ligand redistribution RhF₆(g) + Zn(C₂H₅)₂(g) → Rh(C₂H₅)F₅(g) + Zn(C₂H₅)F(g) | ωB97X-D3(BJ) | reacting Rh-F bond length in reactant 1: 1.81 Å | Rh-F Mayer BO (reacting bond, reactant 1): 0.90 | Hirshfeld charge of Rh in the first reactant: 1.05 e | bond distance d(Zn–C) (reactant 2, reacting bond): 1.96 Å | Mayer bond order of the reacting Zn-C bond in the second reactant: 0.97 | Hirshfeld charge on Zn in the second reactant: 0.48 e
IrCl(CO)₃ on Ir(111) with 5.8 preadsorbed CH₃ per nm², supercell area of 1.03 nm² | r²SCAN+rVV10//rev-vdW-DF2 (remark: the same calculation in rev-vdW-DF2 missed its lab check on clean surfaces; an adsorbed state may be short-lived; it may split as it lands) | change in adsorption energy relative to the clean surface (positive = weaker binding): 1.03 eV